Calculated properties

Q: What does DFT-r2SCAN give for Al substituting for Ti at the Σ3 (112)[1-10] symmetric tilt grain boundary in rock-salt TiN (A = 0.88 nm² per solute) (remark: not checked against measurements)?
A: The segregation energy from a substitutional site in bulk TiN (negative if bound) (most stable site) is -0.08 eV.